Simulation summary

| formula | case | functional | result |
|---|---|---|---|
| cyclo-C(CCH)CHCHCHCH adsorbed on the Al/Ir-terminated IrAl(110) surface | - | rev-vdW-DF2 | shortest bond from adsorbate C to surface Ir 2.08 Å; shortest bond from adsorbate C to surface Al 2.24 Å; longest C-C bond length within the adsorbate 1.51 Å |
| flake-C10 adsorbed on Ir(211) | flake-C10: two fused rings of six bare carbon atoms | rev-vdW-DF2 | shortest bond from adsorbate C to surface Ir 1.97 Å; longest C-C bond length within the adsorbate 1.48 Å |